Calculated properties

| crystal | space group | functional | result |
|---|---|---|---|
| LaScGa<sub>2</sub> | No. 225 | r2SCAN meta-GGA | density 5.883 g/cm³; mean distance to the nearest neighbour 3.095 Å; lattice constant a 7.147 Å; mean distance from the Ga site to its 8 nearest neighbours 3.095 Å |
| NiPt<sub>2</sub>B<sub>3</sub> | No. 12 | r2SCAN meta-GGA | density 12.52 g/cm³; mean distance to the nearest neighbour 1.960 Å; lattice constant a 5.121 Å; lattice constant b 8.866 Å; lattice constant c 5.853 Å; β of the conventional cell 106.0 ° |